{"formula": "m-HfO₂", "case": "defect pair of Mg incorporated on the Hf sublattice and Ta incorporated on the Hf sublattice, charge 0, spin 1/2, about C1 symmetry, nucleus: O with 3 Hf at 2.03 to 2.15 Å, 2.81 Å from the atom with the most spin", "xc": "HSE06", "remark": "this charge is never the stable one", "integrated p spin density inside the atomic PAW sphere [electrons]": 0.033}
{"formula": "monoclinic ZrO₂", "sg": "P2₁/c", "case": "defect pair of C incorporated on the O sublattice and Si incorporated on the Zr sublattice, charge -1, spin 1/2, on the O site with 4 Zr at a mean 2.21 Å, about C1 symmetry, nucleus: O with 3 Zr at 2.03 to 2.13 Å, 2.71 Å from the atom with the most spin", "xc": "HSE06", "remark": "this charge is never the stable one", "integrated p spin density inside the atomic PAW sphere [electrons]": 0.010}